* Tl<sub>3</sub>TaSe<sub>3</sub>S (space group R3m, #160): r2SCAN+rVV10 electron mass (in the ab plane) 0.67 m_e, electron mass (along c) 1.8 m_e
* CsTlSnCl<sub>6</sub> (space group P312, #149): r2SCAN+rVV10 electron mass (in the ab plane) 3.0 m_e, electron mass (along c) 2.0 m_e
* RbSmGeS<sub>4</sub> (space group P2<sub>1</sub>/m, #11): r2SCAN+rVV10 electron mass (along b) 0.46 m_e, electron mass (at 2° from a) 0.80 m_e, electron mass (at 2° from the normal to the ab plane) 21 m_e
* MnS2 (space group P-3m1): r2SCAN+rVV10 electron mass (in the ab plane) 0.86 m_e, electron mass (along c) 3.3 m_e
* KMgMoCl<sub>6</sub> (space group P-31c, #163): r2SCAN+U+rVV10 electron mass (in the ab plane) 13 m_e
* Rb<sub>3</sub>MnF<sub>5</sub> (space group I4/mcm, #140): r2SCAN+U electron mass (in the ab plane) 0.57 m_e, electron mass (along c) 0.55 m_e
* alpha-PdCl<sub>2</sub> (space group Pnnm, #58): r2SCAN+rVV10 electron mass (along c) 0.46 m_e, electron mass (along b) 1.1 m_e, electron mass (along a) 6.4 m_e
* NiGeS<sub>3</sub> (space group Amm2, #38): r2SCAN+rVV10 electron mass (along b) 0.49 m_e, electron mass (along a) 0.59 m_e
* SrS<sub>4</sub>O<sub>13</sub> (space group C2/c, #15): r2SCAN electron mass (along b) 0.73 m_e, electron mass (at 14° from [101]) 0.79 m_e, electron mass (at 12° from [10−1]) 1.0 m_e
* AgGaIBr3 (space group P1): r2SCAN+rVV10 electron mass (at 10° from [110]) 0.38 m_e, electron mass (at 14° from [101]) 0.45 m_e, electron mass (at 18° from [1−1−1]) 0.47 m_e
* Rb<sub>3</sub>Hg<sub>2</sub>ZnF<sub>9</sub> (space group P-3m1, #164): r2SCAN electron mass (in the ab plane) 0.42 m_e, electron mass (along c) 0.46 m_e
* Li<sub>2</sub>PbSiSe<sub>3</sub>S (space group Cm, #8): r2SCAN electron mass (at 17° from the normal to the bc plane) 0.22 m_e, electron mass (along b) 0.94 m_e, electron mass (at 17° from c) 1.1 m_e
* Cu<sub>2</sub>Fe<sub>2</sub>Ge<sub>4</sub>O<sub>13</sub> (space group P2<sub>1</sub>/m, #11): r2SCAN+U electron mass (along b) 46 m_e
* CsRbNaSb (space group P-3m1): r2SCAN+rVV10 electron mass (in the ab plane) 0.17 m_e, electron mass (along c) 0.24 m_e
* Ba<sub>2</sub>NbVO<sub>6</sub> (space group I4/mmm, #139): r2SCAN+U electron mass (in the ab plane) 0.44 m_e
* GaF<sub>2</sub> (space group C2/c, #15): r2SCAN electron mass (at 12° from the normal to the bc plane) 0.56 m_e, electron mass (at 12° from c) 0.59 m_e, electron mass (along b) 0.60 m_e
* AcHIBr (space group R3m): r2SCAN+rVV10 electron mass (in the ab plane) 0.50 m_e, electron mass (along c) 1.6 m_e
* AuF2 (space group I4/mcm): r2SCAN electron mass (in the ab plane) 2.9 m_e, electron mass (along c) 0.87 m_e
* Y2Br2Cl (space group C2/m): r2SCAN+rVV10 electron mass (along b) 0.94 m_e, electron mass (along c) 1.8 m_e, electron mass (normal to the bc plane) 10 m_e
* Cs<sub>2</sub>Li<sub>2</sub>PaS<sub>4</sub> (space group C2/m, #12): r2SCAN+rVV10 electron mass (at 2° from c) 2.0 m_e, electron mass (along b) 5.9 m_e, electron mass (at 2° from the normal to the bc plane) 40 m_e
* C<sub>6</sub>H<sub>6</sub>CuN<sub>2</sub>O<sub>4</sub> (space group C2/c, #15): r2SCAN+rVV10 electron mass (along b) 46 m_e
* RbNaTeF6 (space group P312): r2SCAN electron mass (in the ab plane) 1.6 m_e, electron mass (along c) 1.6 m_e
* grossite CaAl<sub>4</sub>O<sub>7</sub>: r2SCAN electron mass (at 39° from the normal to the bc plane) 0.46 m_e, electron mass (along b) 0.46 m_e, electron mass (at 39° from c) 0.47 m_e
* Sb2O3 (space group C2/m): r2SCAN+rVV10 electron mass (at 12° from a) 0.43 m_e, electron mass (along b) 1.6 m_e, electron mass (at 12° from the normal to the ab plane) 2.5 m_e
* CaNb2O4 (space group Pbcm): r2SCAN electron mass (along b) 0.96 m_e, electron mass (along c) 1.2 m_e, electron mass (along a) 1.8 m_e
* CdIn2Se4 (space group I-42m): r2SCAN+rVV10 electron mass (in the ab plane) 0.14 m_e, electron mass (along c) 0.16 m_e; vs experiment: CdIn2Se4 (phase not stated): electron mass = 0.15 m_e; CdIn2Se4 (α, P-42m): electron mass = 0.15 m_e (300 K, thermoelectric power)
* Rb<sub>3</sub>GePSe<sub>7</sub> (space group P-1, #2): r2SCAN+rVV10 electron mass (at 25° from [110]) 1.2 m_e, electron mass (at 5° from [1−10]) 2.5 m_e, electron mass (at 18° from the normal to the ab plane) 5.4 m_e
* Ti<sub>2</sub>V<sub>2</sub>O<sub>7</sub> (space group P1, #1): r2SCAN+U electron mass (at 11° from the normal to the ab plane) 2.4 m_e, electron mass (at 19° from [110]) 5.5 m_e, electron mass (at 20° from [1−10]) 11 m_e
* TaVO<sub>5</sub> (space group P2<sub>1</sub>/c, #14): r2SCAN electron mass (at 8° from c) 0.67 m_e, electron mass (at 8° from the normal to the bc plane) 0.75 m_e, electron mass (along b) 1.1 m_e
* Cs2Ca3F8 (space group C2/m): r2SCAN electron mass (along b) 0.57 m_e, electron mass (at 10° from c) 0.59 m_e, electron mass (at 10° from the normal to the bc plane) 0.67 m_e
* Rb<sub>3</sub>AsCl<sub>6</sub> (space group P2<sub>1</sub>/c, #14): r2SCAN+rVV10 electron mass (along b) 1.2 m_e, electron mass (along a) 2.0 m_e, electron mass (normal to the ab plane) 6.4 m_e
* RbReCl<sub>4</sub> (space group Cmcm, #63): r2SCAN+rVV10 electron mass (along c) 5.4 m_e, electron mass (along a) 7.6 m_e